Calculated properties

Li₃MnSb₄O₁₂ (P1) by r2SCAN+U => 3d-projected local density of states at the Fermi level per eV per manganese atom 0.012, 5s-projected local density of states at the Fermi level per eV per antimony atom 0.13, 5p-projected local density of states at the Fermi level per eV per antimony atom 0.021, 2p-projected local density of states at the Fermi level per eV per oxygen atom 0.046
La₂Pd₄AuSb₃ (P-4m2) by DFT-r2SCAN => 5d-projected local density of states at the Fermi level per eV per lanthanum atom 0.49, 4f-projected local density of states at the Fermi level per eV per lanthanum atom 0.094, 4d-projected local density of states at the Fermi level per eV per palladium atom 0.22, 5d-projected local density of states at the Fermi level per eV per gold atom 0.069, 5s-projected local density of states at the Fermi level per eV per antimony atom 0.024, 5p-projected local density of states at the Fermi level per eV per antimony atom 0.34
LaPt₂Ge (Pnma) by DFT-r2SCAN => 5d-projected local density of states at the Fermi level per eV per lanthanum atom 0.31, 4f-projected local density of states at the Fermi level per eV per lanthanum atom 0.037, 5d-projected local density of states at the Fermi level per eV per platinum atom 0.13, 4s-projected local density of states at the Fermi level per eV per germanium atom 0.021, 4p-projected local density of states at the Fermi level per eV per germanium atom 0.25
NaAg2SbBr8 (P2/m) by r2SCAN+rVV10 => 4d-projected local density of states at the Fermi level per eV per silver atom 0.59, 5s-projected local density of states at the Fermi level per eV per antimony atom 0.47, 5p-projected local density of states at the Fermi level per eV per antimony atom 0.024, 4p-projected local density of states at the Fermi level per eV per bromine atom 0.54
Mg₅In₃ (Fmmm) by DFT-r2SCAN => 5s-projected local density of states at the Fermi level per eV per indium atom 0.082, 5p-projected local density of states at the Fermi level per eV per indium atom 0.47
CuV3O8 (Cm) by DFT-r2SCAN => 3d-projected local density of states at the Fermi level per eV per copper atom 2.06, 3d-projected local density of states at the Fermi level per eV per vanadium atom 0.42, 2p-projected local density of states at the Fermi level per eV per oxygen atom 0.096
Ca₂Ni₄InSb₃ (P-4m2) by DFT-r2SCAN => 3d-projected local density of states at the Fermi level per eV per calcium atom 0.36, 3d-projected local density of states at the Fermi level per eV per nickel atom 0.63, 5s-projected local density of states at the Fermi level per eV per indium atom 0.058, 5p-projected local density of states at the Fermi level per eV per indium atom 0.38, 5s-projected local density of states at the Fermi level per eV per antimony atom 0.032, 5p-projected local density of states at the Fermi level per eV per antimony atom 0.42
Ba₄Sn₉Bi₃ (P6₃/mmc) by DFT-r2SCAN => 5d-projected local density of states at the Fermi level per eV per barium atom 0.31, 5s-projected local density of states at the Fermi level per eV per tin atom 0.048, 5p-projected local density of states at the Fermi level per eV per tin atom 0.40, 6s-projected local density of states at the Fermi level per eV per bismuth atom 0.038, 6p-projected local density of states at the Fermi level per eV per bismuth atom 0.47